First-principles data

Compound & Method & Charge state with the lowest formation energy at midgap E$_{F}$ [e] & Upper end of the range of stable charges [e] & Minimum stable charge state [e] \\
\hline
single N atom adsorbed on a suspended 2H-MoS$_{2}$ monolayer & dielectric-dependent range-separated hybrid r²SCAN & 0.00 & 1 & -1 \\